Simulation summary

## SrH2 (space group Fm-3m, No. 225)
WC results
calculated smallest direct gap: 2.704 eV